Calculated properties

Mo1 S2 Se2 Sn1, two-dimensional crystal by r²SCAN => average nearest-neighbour interatomic distance 2.486 Å, thickness t measured between outermost atomic centres 3.107 Å, lattice parameter a 3.566 Å, b-axis length 6.556 Å, Mo-site bond length averaged over the 6 nearest neighbours 2.514 Å
rhombohedral C3 Ge2 (space group R3m, no. 160), (0001) biaxial strain, ε_∥ = -3%, ε_⊥ = 0 by rVV10 => average nearest-neighbour interatomic distance 1.793 Å, shortest Ge–X distance (X in the first shell) 1.853 Å, longest Ge bond length in the first coordination shell 2.545 Å
2H-silicon carbide (space group P6_3mc, no. 186), [0001], [1-100] shear strain component = +1.12% by GGA-PBEsol => average nearest-neighbour interatomic distance 1.881 Å, shortest Si–X distance (X in the first shell) 1.880 Å, longest Si bond length in the first coordination shell 1.897 Å
orthorhombic Cd1 Sn1 Te2 (space group Cmmm, no. 65), [010], [001] shear strain component = +1.5% by GGA-PBE => average nearest-neighbour interatomic distance 3.082 Å, shortest Cd–X distance (X in the first shell) 3.038 Å, longest Cd bond length in the first coordination shell 3.125 Å
Hf2ZrS6, sheet by GGA-PBEsol => average nearest-neighbour interatomic distance 2.533 Å, thickness t measured between outermost atomic centres 2.903 Å, lattice parameter a 3.609 Å, b-axis length 18.75 Å, Zr-site bond length averaged over the 6 nearest neighbours 2.547 Å
rhombohedral Ca1 F6 Pd1 (space group R-3, no. 148), (0001) biaxial strain, ε_∥ = -3%, ε_⊥ = 0 by GGA-PBEsol => average nearest-neighbour interatomic distance 1.952 Å, shortest F–X distance (X in the first shell) 1.909 Å, longest F bond length in the first coordination shell 1.909 Å
Ga2SeS, sheet, +2% uniaxial strain along a shortest lattice vector by GGA-PBE => average nearest-neighbour interatomic distance 2.435 Å, thickness t measured between outermost atomic centres 4.724 Å, shortest Se–X distance (X in the first shell) 2.476 Å, longest Se bond length in the first coordination shell 2.488 Å, in-plane lateral strain -0.484 %
monoclinic As1 Cu2 Mn2 Sb1 (space group P2_1/m, no. 11), uniaxial [100] strain of -4.5%, laterally clamped by GGA-PBE => average nearest-neighbour interatomic distance 2.499 Å, shortest Sb–X distance (X in the first shell) 2.606 Å, longest Sb bond length in the first coordination shell 2.949 Å
orthorhombic Fe2 Ni9 Pt1 (space group Cmmm, no. 65), uniaxial [100] strain of +1.6%, laterally clamped by GGA-PBEsol => average nearest-neighbour interatomic distance 2.454 Å, shortest Pt–X distance (X in the first shell) 2.542 Å, longest Pt bond length in the first coordination shell 2.555 Å
CoPtGeSi (space group P21) by GGA-PBE (remark: doubtful) => average nearest-neighbour interatomic distance 2.370 Å
tetragonal Li5 Sn7 (space group I4mm, no. 107), keeping the Ir5Sn7 lattice by GGA-PBE => average nearest-neighbour interatomic distance 2.718 Å, mean distance between the Li site and its first-shell neighbors 2.790 Å
MoP (space group P-6m2), -3% uniaxial strain along [11-20], other dimensions held by GGA-PBEsol => average nearest-neighbour interatomic distance 2.413 Å, shortest P–X distance (X in the first shell) 2.413 Å, longest P bond length in the first coordination shell 2.425 Å
orthorhombic In7 N8 Y1 (space group Cmmm, no. 65), keeping the YSc7N8 lattice by GGA-PBEsol => average nearest-neighbour interatomic distance 2.237 Å, In-site bond length averaged over the 6 nearest neighbours 2.257 Å
tetragonal Ca2 O6 Ru1 Zr1 (space group P4/mmm, no. 123), keeping the Sr2ZrRuO6 lattice by GGA-PBEsol => average nearest-neighbour interatomic distance 2.148 Å, Ca-site bond length averaged over the 12 nearest neighbours 2.845 Å
indium phosphide, (001) biaxial strain, ε_∥ = -4.5%, ε_⊥ = 0 by GGA-PBE => average nearest-neighbour interatomic distance 2.502 Å, shortest P–X distance (X in the first shell) 2.502 Å, longest P bond length in the first coordination shell 2.502 Å
Y2HfSiO7 (space group Cm), on the lattice of Y2HfTiO7 by GGA-PBEsol => average nearest-neighbour interatomic distance 1.877 Å, Si-site bond length averaged over the 4 nearest neighbours 1.674 Å
orthorhombic Hf1 N1 Ti1 (space group Cmmm, no. 65), (001) biaxial strain, ε_∥ = +3%, ε_⊥ = 0 by GGA-PBEsol => average nearest-neighbour interatomic distance 2.156 Å, shortest Hf–X distance (X in the first shell) 2.231 Å, longest Hf bond length in the first coordination shell 2.262 Å
tetragonal Ba1 Ca1 O6 V2 (space group P4/mmm, no. 123), keeping the SrCaV2O6 lattice by GGA-PBE => average nearest-neighbour interatomic distance 2.053 Å, Ba-site bond length averaged over the 12 nearest neighbours 2.767 Å
monoclinic C1 Ge1 Se4 (space group Cc, no. 9), [100], [010] shear strain component = +1.12% by GGA-PBE => average nearest-neighbour interatomic distance 2.124 Å, shortest Ge–X distance (X in the first shell) 2.393 Å, longest Ge bond length in the first coordination shell 2.471 Å
trigonal Co1 Pd1 Pt1 (space group P3m1, no. 156), keeping the FeCoPd lattice by GGA-PBE => average nearest-neighbour interatomic distance 2.512 Å, Pt-site bond length averaged over the 12 nearest neighbours 2.665 Å
tetragonal La1 O4 Rb1 Ti1 (space group I4mm, no. 107), keeping the KLaTiO4 lattice by GGA-PBEsol => average nearest-neighbour interatomic distance 2.103 Å, Rb-site bond length averaged over the 9 nearest neighbours 2.736 Å
aluminum monosulfide, two-dimensional crystal by r²SCAN => average nearest-neighbour interatomic distance 2.312 Å, thickness t measured between outermost atomic centres 4.666 Å, lattice parameter a 3.577 Å, Al-site bond length averaged over the 4 nearest neighbours 2.380 Å
CuPt-ordered In0.5Ga0.5Sb (space group R3m, no. 160), (0001) biaxial strain, ε_∥ = +2%, ε_⊥ = 0 by GGA-PBEsol => average nearest-neighbour interatomic distance 2.726 Å, shortest Sb–X distance (X in the first shell) 2.669 Å, longest Sb bond length in the first coordination shell 2.842 Å
monoclinic Hf1 Nb1 O4 (space group Pc, no. 7), keeping the HfVO4 lattice by GGA-PBE => average nearest-neighbour interatomic distance 2.023 Å, Nb-site bond length averaged over the 5 nearest neighbours 2.034 Å